Computed values

| Compound | System | Method | Remark | IR intensity per cell with the field normal to the surface [km/mol] |
|---|---|---|---|---|
| Q³ α-cristobalite SiO2(101) surface (4.9 SiOH nm⁻²) | band of the antisymmetric deformation of CH3 bonded to Si (4 modes per cell) at the reacting site after the step O-H* + SiMe3(NEt2) → O-SiMe2(NEt2)* + CH4, 1.6 nm² cell | DFT-PBEsol | not checked against measurements; the product may have lower forms | 9.2 |